ordered Cd$_{0.5}$Hg$_{0.5}$S$_{0.5}$Se$_{0.5}$ (R3m)
functional: HSE06
theoretical energy gap: 0.7 eV

WReS$_{3}$Te (P3m1)
functional: PBE
net spin moment: 0.0 μB per atom

ScGaN2 (P4/mmm), -1.6% uniaxial strain along [100]
functional: PBEsol
strain energy E$_{s}$: 3.360 meV/atom
uniaxial stress (+ tensile, − compressive): -6.384 GPa

MgZn$_{2}$O$_{3}$ (Cmc2$_{1}$), ε_[010] = +1.6%, uniaxial
functional: PBE
cell parameter a: 3.277 Å
lattice parameter b: 17.31 Å
c: 5.240 Å
density: 4.538 g/cm3
average nearest-neighbor distance: 1.998 Å
shortest bond length from Mg to its first coordination sphere: 1.989 Å